Simulation summary

reaction Ru(Me-amd)2(CO)2* → Ru(Me-amd)2(CO)* + CO* on Ru(0001) precovered with 5.0 O per nm², 1.59 nm² cell, Me-amd: N,N'-dimethylacetamidinate; optB88-vdW//rev-vdW-DF2 (remark: the same calculation in rev-vdW-DF2 missed its lab check on clean surfaces' barriers; the clean surface was searched harder than the layer); ΔEa,app (covered − clean), with gas-phase reference states: 1.08 eV
elementary step Si2Cl6* → 2 SiCl3* on a tetragonal MoSi2(112) slab with Si termination and 19.4 Mo/nm² preadsorbed, slab area 1.24 × 10⁻¹⁴ cm² per cell; rev-vdW-DF2 (remark: this method missed its lab check on clean surfaces' barriers; the clean surface's value is doubtful; only an estimate, as no saddle converged; a reactant or product has no intact minimum; it binds differently on the clean surface); ΔEa,app (covered − clean), with gas-phase reference states: -1.23 eV
reaction MoCp(CO)2(NO)* + O* → MoCp(CO)(NO)* + CO2* on Mo(110) precovered with 11.4 O per nm², slab area 1.75 × 10⁻¹⁴ cm² per cell; r²SCAN+rVV10//rev-vdW-DF2 (remark: the same calculation in rev-vdW-DF2 missed its lab check on clean surfaces' barriers; the layer has a lower arrangement that the search missed; the layer rearranges into a higher form than its reference, and a lower one may exist; the clean surface's cell may differ in width; the clean surface's value is doubtful); ΔEa,app (covered − clean), with gas-phase reference states: 3.92 eV
CH3CH2I(ads) → CH2CH2I(ads) + H(ads) on Ir(111) with 1.9 nm⁻² of preadsorbed hexafluoroacetylacetonate, 1.61 nm² cell, hfac: hexafluoroacetylacetonate; rev-vdW-DF2 (remark: this method missed its lab check on clean surfaces' barriers; the clean surface's cell may differ in width); ΔEa,app (covered − clean), with gas-phase reference states: 0.49 eV
HCOOH* decomposition to CHOH* + O* over Rh(211) in the presence of coadsorbed ethylcyclopentadienyl (EtCp) at 1.7 nm⁻², slab area 1.78 × 10⁻¹⁴ cm² per cell; r²SCAN+rVV10//rev-vdW-DF2 (remark: the same calculation in rev-vdW-DF2 missed its lab check on clean surfaces' barriers; the slab's lower magnetic state isn't used; the clean surface's cell may differ in width); ΔEa,app (covered − clean), with gas-phase reference states: -0.06 eV
the reaction SiH2Cl2* → SiHCl2* + H* on Si-terminated Mo3Si(110) precovered with 8.9 Si per nm², 1.35 nm² cell; RPBE//rev-vdW-DF2 (remark: it binds differently on the clean surface); ΔEa,app (covered − clean), with gas-phase reference states: 1.45 eV
the reaction Pt(CH3)2(CO)2* → Pt(CH3)(CO)2* + CH3* on Si-terminated PtSi(011) (axes b < a < c) precovered with 17.7 Pt per nm², 1.58 nm² cell; rev-vdW-DF2 (remark: this method missed its lab check on clean surfaces' barriers; the clean surface's value is doubtful); ΔEa,app (covered − clean), with gas-phase reference states: -0.94 eV
the reaction Co(CO)3(NO)* → Co(CO)3* + NO* on Si-terminated CoSi2(111) precovered with 8.1 Cl per nm², 1.12 nm² cell; r²SCAN+rVV10//rev-vdW-DF2 (remark: the same calculation in rev-vdW-DF2 missed its lab check on clean surfaces' barriers; the surface itself rearranges; the clean surface's value is doubtful; only an estimate, as no saddle converged); ΔEa,app (covered − clean), with gas-phase reference states: 2.05 eV
N(CH3)2 ligand loss, Al(N(CH3)2)3* → Al(N(CH3)2)2* + N(CH3)2*, on the Al-terminated RuAl(100) surface carrying 11.2 preadsorbed F atoms per nm², slab area 1.61 × 10⁻¹⁴ cm² per cell; rev-vdW-DF2 (remark: this method missed its lab check on clean surfaces' barriers; the barrier may be too high, as the path starts above the reactants' lowest state; the layer rearranges into a higher form than its reference, and a lower one may exist; the search may have missed a lower arrangement of the layer; it binds differently on the clean surface); ΔEa,app (covered − clean), with gas-phase reference states: 0.10 eV
reaction Si2H6* → 2 SiH3* on Co/Si-terminated CoSi(100) precovered with 0.6 iPr-dad per nm², 1.56 nm² cell, iPr-dad: 1,4-diisopropyl-1,4-diazabutadiene; rev-vdW-DF2 (remark: this method missed its lab check on clean surfaces' barriers; the clean surface's value is doubtful; the clean surface's cell may differ in width); ΔEa,app (covered − clean), with gas-phase reference states: 0.07 eV
SiH3N(CH3)2* dissociation to SiH2N(CH3)2* and H* on the Ni/Si-terminated NiSi(111) surface at a preadsorbed CO coverage of 8.6 nm⁻², slab area 1.16 × 10⁻¹⁴ cm² per cell; r²SCAN+rVV10//rev-vdW-DF2 (remark: the same calculation in rev-vdW-DF2 missed its lab check on clean surfaces' barriers; the barrier may be too high, as the path starts above the reactants' lowest state; the surface itself rearranges; the layer rearranges into a higher form than its reference, and a lower one may exist; it binds differently on the clean surface; the clean surface's value is doubtful); ΔEa,app (covered − clean), with gas-phase reference states: 1.82 eV
decomposition of adsorbed SiI2 to adsorbed SiI and adsorbed I on silicon-terminated TaSi2(10-12) with 15.7 preadsorbed silicon atoms per square nanometer, slab area 1.53 × 10⁻¹⁴ cm² per cell; optB88-vdW//rev-vdW-DF2 (remark: the same calculation in rev-vdW-DF2 missed its lab check on clean surfaces' barriers; the barrier may be too high, as the path starts above the reactants' lowest state; counts from the reactant's rearranged layer; the top may be too high, as its layer is in a higher form than the reactant's; the layer is metastable; the clean surface's value is doubtful); ΔEa,app (covered − clean), with gas-phase reference states: 0.25 eV
Cl loss from SiH2Cl2* to give SiH2Cl* and Cl* on the Si-terminated (112) facet of tetragonal-phase WSi2 already carrying 18.5 W adatoms per nm², slab area 1.24 × 10⁻¹⁴ cm² per cell; rev-vdW-DF2 (remark: this method missed its lab check on clean surfaces' barriers; the layer is metastable; only an estimate, as no saddle converged; it binds differently on the clean surface; further bonds break past the saddle); ΔEa,app (covered − clean), with gas-phase reference states: -3.89 eV
the reaction Al(CH3)3* → Al(CH3)2* + CH3* on Al/Rh-terminated RhAl(110) precovered with 11.9 F per nm², 1.01 nm² cell; optB88-vdW//rev-vdW-DF2 (remark: the same calculation in rev-vdW-DF2 missed its lab check on clean surfaces' barriers; the layer has a lower arrangement that the search missed; the saddle has no imaginary mode on a rigid slab; the surface itself rearranges; counts from the reactant's rearranged layer; may include a further rebuilding of the surface; it binds differently on the clean surface; the clean surface's value is doubtful; the top lies below the separated reactants or products); ΔEa,app (covered − clean), with gas-phase reference states: -0.46 eV
the reaction Sc(acac)3* → Sc(acac)2* + acac* on Al/Sc-terminated Al3Sc(111) precovered with 10.3 Sc per nm², 2.03 nm² cell, acac: acetylacetonate; rev-vdW-DF2 (remark: this method missed its lab check on clean surfaces' barriers; the saddle has no imaginary mode on a rigid slab; it binds differently on the clean surface); ΔEa,app (covered − clean), with gas-phase reference states: -8.81 eV
Ni(iPr-amd)2* → Ni(CH3CH(CH2)NC(CH3)NCH(CH3)CH3)(iPr-amd)* + H* on Al/Ni-terminated NiAl(110) at a C2H5 precoverage of 3.0 nm⁻², 1.64 nm² cell, iPr-amd: N,N'-diisopropylacetamidinate; optB88-vdW//rev-vdW-DF2 (remark: the same calculation in rev-vdW-DF2 missed its lab check on clean surfaces' barriers; the surface itself rearranges; the clean surface was searched harder than the layer; it binds differently on the clean surface); ΔEa,app (covered − clean), with gas-phase reference states: 0.97 eV